Calculated properties

When lithium vanadium oxide (LiV₃O₈) (P2₁/m) is calculated with r²SCANh, the calculated least direct gap is 3.09 eV.